When CaRu2As2(100) [No. 139] (4.2 Å thick layer) is calculated with MGGAC, the D(E) averaged from about 0.2 eV below to about 0.2 eV above E_F is 0.963 states/eV per atom.